RPBE//rev-vdW-DF2 predicts that Si3H8/Mo3Si(110) (Si termination, PF3 precoverage 3.7 nm⁻²) (1.35 nm² cell) (remark: the same calculation in rev-vdW-DF2 missed its lab check on clean surfaces; the layer rearranges into a higher form than its reference, and a lower one may exist; it may split as it lands) has a change in adsorption energy relative to the clean surface (positive = weaker binding) of 1.50 eV.
r²SCAN+rVV10 gives a bilayer heterojunction with a GaSe top layer and a polar CuBiP2Se6 bottom layer (√3×√3 on 1×1 cells, rotated by 30°, the polar layer strained to fit, the polar layer's dipole towards GaSe, which lies on its side with the Cu) (remark: not checked against measurements) an interlayer binding energy per unit area of 15.78 meV/Å^2, a d_int (distance between the layers' facing atomic planes) of 3.280 Å, an out-of-plane electrostatic potential difference Δφ, vacuum above minus below of 0.257 V and an electron transfer to GaSe from the polar layer of 1.04 ×10¹² cm⁻².
DD-RSH-CAM predicts that Li in an interstitial position in YAG (Al5Y3O12) (remark: a lower state may be missing; this method missed its lab check on levels) has a full width at half maximum of the emission band at 300 K for hole capture at charge 0 of 0.68 eV.
HISS gives Fe substituting for Zn in cubic ZnSe (net spin 5 μB at charge +1 and 4 μB at charge 0) (remark: this method missed its lab check) a (+1/0) level relative to the valence band maximum of 0.09 eV and a (+1/0) level's depth below the conduction band minimum of 2.77 eV. As measured, ZnSe (F-43m) has a defect level above the valence band of 1.25 eV (for Fe, donor (0/+), substitutional on cation site) and a defect level above the valence band of 1.25 eV (for Fe, single donor (0/+)).
LDA on rescaled PBEsol geometries gives the [01-1]-oriented step edge, as found on vicinal surfaces inclined toward (111), on the (211) face of W (Im-3m, cubic) (unreconstructed, one layer high, from the vicinal (322) surface with terraces 9.1 Å wide) (remark: the same calculation in r2SCAN+rVV10 missed its lab check; not converged with the slab's thickness or the k-mesh; depends on the convention for the terraces' area, here their perpendicular projection) a formation energy per step-edge period of 435 meV and a step energy per unit length of 97.9 meV/Å.
r²SCAN+rVV10 on r²SCAN geometries gives the recoil ejection of NH from the surface of a-Si2N2O (NH2: 1.7 nm⁻², OH: 3.4 nm⁻², NH: 3.4 nm⁻²) (kick along the outward normal to the group NH as a whole, which has 2 N-Si bonds to the surface and whose N lies 1.94 Å below the highest atom, 1.18 nm² cell at 0 K) (remark: not checked against measurements; a learned potential made the glass) an unrelaxed removal energy of neutral NH (all atoms fixed) of 7.50 eV.
r²SCAN + T-matrix and Boltzmann transport predicts that Ba on In's site in bixbyite In2O3 (Ia-3) (S6-symmetric In site, charge -1, no free-carrier scattering, 1e20 defects/cm³) (remark: this method missed its lab check on dopants that give free carriers) has a κ_lat at 300 K with the defects modeled as pure mass disorder of 13.3 W/(m·K).
r²SCAN+rVV10 predicts that the reaction H* + H* → H2(g) (recombinative desorption) at two neighbouring top atoms (Ga-H and Ga-H) on H-covered GaN(0001), with one Sc atom in the nearest like top site that isn't bonded to the site (H on three top atoms in four, 1.05 nm² cell) (remark: the initial surface has a lower form) has a zero-point energy correction to the reaction energy to the separated products of -0.14 eV.